compound  case  method  remark  result
bilayer of GaSe-type GaInS2 (S-In-Ga-S from the bottom) on HfSe2 sliding from AbC AbbA to AbC BccB stacking  sites lettered from the bottom, anions in capitals, strained to a common lattice  optB86b-vdW  not checked against measurements  lattice constant 3.726 angstrom; change in the vacuum-to-vacuum electric potential difference, top minus bottom -40.1 mV; half the magnitude of the change in 2D out-of-plane polarization on switching 0.178 pC/m
α-In₂Se₃-type monolayer Al₂SeTe₂ (Te-Al-Se-Al-Te, bottom to top)  relaxed from a polar start, fourfold metal below and sixfold above  DFT (PBEsol)  not checked against measurements  lattice constant 3.993 angstrom; thickness from atomic positions (z_max − z_min) 6.51 angstrom; central-anion displacement above the metal mid-height 0.419 angstrom; P_2D (out of plane, positive upward) -12.62 pC/m; out-of-plane electrostatic potential difference Δφ, vacuum above minus below -1.425 V
bilayer of SnSSe (S-Sn-Se from the bottom) on SnSSe (Se-Sn-S from the bottom) sliding from AcB CbA to AcB AcB stacking  sites lettered from the bottom, anions in capitals  rev-vdW-DF2  not checked against measurements  lattice constant set equal to that of the freestanding monolayer 3.758 angstrom
parallel bilayer of H-WTe2 on HfS2 sliding from AbC AbA to AbC BcB stacking  sites lettered from the bottom, anions in capitals, strained to a common lattice  optB86b-vdW  not checked against measurements  lattice constant 3.567 angstrom
monolayer MgCl₂ sliding on monolayer PtSe₂ from the antiparallel AbC AcB to the antiparallel AbC BaC configuration  sites lettered from the bottom, anions in capitals, strained to a common lattice  r2SCAN+rVV10  not checked against measurements  lattice constant 3.661 angstrom; ε_biax(PtSe₂ layer) -0.70 %; ε_biax(MgCl₂ layer) 1.35 %; change in the vacuum-to-vacuum electric potential difference, top minus bottom -25.7 mV; half the magnitude of the change in 2D out-of-plane polarization on switching 0.114 pC/m; areal interlayer binding energy of the AbC BaC stacked bilayer 13.08 meV/Å^2
parallel GaS bilayer along the AbbA BccB → AbbA CaaC sliding path  under a vertical pressure of 4 GPa, sites lettered from the bottom, anions in capitals  rev-vdW-DF2  not checked against measurements  lattice constant set equal to that of the freestanding monolayer 3.600 angstrom; change in the vacuum-to-vacuum electric potential difference, top minus bottom 74.0 mV; half the magnitude of the change in 2D out-of-plane polarization on switching 0.328 pC/m; maximum lateral force per unit area during interlayer sliding 931 MPa; single-layer 2D elastic constant C11 85.2 N/m; single-layer 2D elastic constant C12 19.5 N/m
antiparallel CdI₂-type CaBr₂ bilayer sliding from AbC AcB to AbC BaC stacking  sites lettered from the bottom, anions in capitals  optB86b-vdW  not checked against measurements  lattice constant set equal to that of the freestanding monolayer 4.204 angstrom; change in the vacuum-to-vacuum electric potential difference, top minus bottom 68.3 mV; half the magnitude of the change in 2D out-of-plane polarization on switching 0.302 pC/m; single-layer 2D elastic constant C11 23.2 N/m; single-layer 2D elastic constant C12 4.5 N/m
6-layer stack of BN in Ab Bc Ca Bc Ca Ab stacking  sites lettered from the bottom, anions in capitals  rev-vdW-DF2  not checked against measurements  lattice constant set equal to that of the freestanding monolayer 2.509 angstrom; electrostatic potential jump from the vacuum below to the vacuum above 416.1 mV; P_2D (out of plane, positive upward) 3.684 pC/m
bilayer of H-MoSeTe (Te-Mo-Se from the bottom) on H-MoSeTe (Se-Mo-Te from the bottom) sliding from AbA BaB to AbA CbC stacking  sites lettered from the bottom, anions in capitals  r2SCAN+rVV10  not checked against measurements  lattice constant set equal to that of the freestanding monolayer 3.418 angstrom; magnitude of the electrostatic potential step across a lone H-MoSeTe layer on this lattice 0.788 V; interlayer E_bind for AbA BaB stacking 22.31 meV/Å^2; barrier to in-plane interlayer translation out of AbA BaB stacking 40.70 meV per unit cell; sliding barrier per unit area Eb/A from AbA BaB stacking 4.022 meV/Å^2; sliding energy barrier from AbA CbC stacking 0.92 meV per unit cell
antiparallel bilayer of GaSe-type AlS on GaS sliding from AbbA BaaB to AbbA CbbC stacking  sites lettered from the bottom, anions in capitals, strained to a common lattice  optB86b-vdW  not checked against measurements  lattice constant 3.577 angstrom; change in the vacuum-to-vacuum electric potential difference, top minus bottom 25.1 mV; half the magnitude of the change in 2D out-of-plane polarization on switching 0.111 pC/m; peak interlayer shear stress (out of AbbA BaaB stacking) 274 MPa
a bilayer of α-In2Se3-type In2Te3 (fourfold side up) on α-In2Se3-type In2Te3 (fourfold side down) sliding from AbBcA BcAaB to AbBcA CaBbC stacking  sites lettered from the bottom, anions in capitals  optB86b-vdW  not checked against measurements; a layer's own planes slip at some shifts, so it may keep its form only by symmetry  lattice constant set equal to that of the freestanding monolayer 4.336 angstrom
a bilayer of MoSSe (Se-Mo-S from the bottom) on MoSSe (S-Mo-Se from the bottom) sliding from AbA BcB to AbA CaC stacking  under a vertical pressure of 2 GPa, sites lettered from the bottom, anions in capitals  rev-vdW-DF2  not checked against measurements  lattice constant set equal to that of the freestanding monolayer 3.228 angstrom; change in the vacuum-to-vacuum electric potential difference, top minus bottom 124.6 mV; half the magnitude of the change in 2D out-of-plane polarization on switching 0.552 pC/m; single-layer 2D elastic constant C11 126.2 N/m; single-layer 2D elastic constant C12 28.2 N/m